DFT results

monoclinic (P21/c) ZrO2 with B on 12.5% of the cation sites and compensating vacancies on 3.12% of the O sites, stress-free, one quasi-random Zr28B4O62 cell by r2SCAN+rVV10 (remark: not checked against measurements) => mean electronic dielectric constant 4.54